Calculated properties

Al grain-boundary diffusion in the (20$\bar{2}$1)[1$\bar{2}$10] symmetric tilt GB of HCP Ru
functional: GGA-PBEsol
remark: the same calculation in r2SCAN missed its lab check
ΔE for moving the solute from its most stable bulk Ru site to the segregation site (negative = downhill): -0.63 eV